r²SCAN run on Ga4As3N (P-43m) finished: total magnetic moment per atom = 0.00 μB/atom